Calculated properties

According to HSE06 on r2SCAN geometries, an O atom (bonded to 2 Ga and 1 Zn; to 1 In, 2 Ga and 1 Zn without the defect; 3.11 Å from the defect) at an O vacancy holding one H (charge -1; as H on metal; the missing O was bonded to 2 In and 1 Zn; nearest metals In at 1.6 Å, In at 1.8 Å, Zn at 2.2 Å, Zn at 2.6 Å and In at 3.4 Å) in amorphous InGaZnO4 of low density (5.24 g/cm³) (remark: such values missed their lab check; a learned potential made the glass; metals trap two of the electrons, and in HSE06 such forms are almost never as stable as charge +1) has a ¹⁷O QCC (C_Q) of 4.49 MHz.